Calculated properties

According to rev-vdW-DF2 on r2SCAN+rVV10 geometries, one Ar atom in glassy LaAlO3 (at the minimum-energy site of one simulation cell, centre 2.37 Å from the closest atom of the guest-free glass, closest contact Ar···O = 2.74 Å) (remark: not checked against measurements; a learned potential made the glass) has an insertion energy (from the gas phase, negative when bound) of 0.63 eV.

At the r2SCAN+rVV10 level, the 6-cation-layer rutile (P42/mnm) TiO2(100) slab in vacuum (2×2 cell (54 Å²), 1 O on each side, each exchanged for 2 Cl) (remark: not checked against measurements) shows a magnitude of the in-plane cation off-centering relative to the anions at the slab center of 0.052 Å and a magnitude of the cation off-centring relative to the anions, perpendicular to the surface, at the centre of the film of 0.001 Å.

According to HSE06 on r2SCAN geometries, an O atom (bonded to 1 Ga and 3 Zn; 2.74 Å from the defect) at interstitial H (charge -1; as H on metal; nearest metals Zn at 1.6 Å, Zn at 2.0 Å, Zn at 2.4 Å, Ga at 2.5 Å and Ga at 2.9 Å) in amorphous oxide of Ga and Zn in the atomic ratio 1:2 (remark: such values missed their lab check; a learned potential made the glass; usually not the lowest form at this charge; includes a lasting rearrangement of the glass) has a NQCC C_Q for ¹⁷O of -2.59 MHz.

According to r2SCAN on HSE06 geometries, C on O's site in beta-Ga2O3 (C2/m) (charge -1, spin 1/2, on the O site with 3 Ga at a mean 1.87 Å, about Cs symmetry) has a net unpaired spin on all carbon atoms combined of 0.81 electrons, a net unpaired spin on all gallium atoms combined of 0.03 electrons and a net unpaired spin on all oxygen atoms combined of 0.16 electrons.

At the r2SCAN+rVV10 level, octafluorocyclobutane adsorbed on θ-TaN(0001), with a full layer of NH in the places of the next N (coverage 1.12 per nm², intact) (remark: an idealized termination) shows a minimum nonbonded F(ads)···H(surf) distance of 2.40 Å.

At the HSE06-D3(BJ)//r2SCAN+rVV10 level, the ligand transfer F* + BBr3 → Br* + BFBr2, which hands Br to a top Hf atom (originally bonded to 6 F) on amorphous HfF4 (1.39 nm² cell) (remark: r2SCAN+rVV10 missed its lab check on barriers; one site of one small amorphous model) shows a barrier height measured from the initial state of the reaction path of 0.03 eV, a transition-state energy relative to the separated reactants of -0.37 eV and an ETS − E_products(ads) of 0.39 eV.

At the binary-encounter-Bethe (BEB) theory on G0W0 levels//ωB97X-D3(BJ) level, gaseous MnI(CO) (name: carbonyliodomanganese) (remark: not checked against measurements) shows a total electron-impact ionization cross section at 50 eV of 11.9 Å², a total electron-impact ionization cross section at 70 eV of 12.3 Å², a total electron-impact ionization cross section at 100 eV of 11.9 Å², a total electron-impact ionization cross section at 200 eV of 9.61 Å², a total electron-impact ionization cross section at 500 eV of 5.82 Å² and a total electron-impact ionization cross section at 1000 eV of 3.59 Å².

At the rev-vdW-DF2 level, solid Fe(C7H7O)2 (C7H7O has SMILES CC([O-])=C1C=CC=C1) (molecular crystal, sp. gr. P21/c, Z(primitive) = 4) (remark: this method missed its lab check on differences between like compounds; melting and decomposition are ignored; this method overstates metal-organics' vapor pressures, on average over tenfold; this functional's sublimation energies depend on the pseudopotentials) shows a log10 VP (Pa, 125 °C) of 0.5.